formula; symmetry; system; functional; strain perpendicular to the (001) plane [%]
ZrHfN2; P4/mmm; under biaxial strain of +0.8% in the (001) plane; DFT (PBEsol); -0.348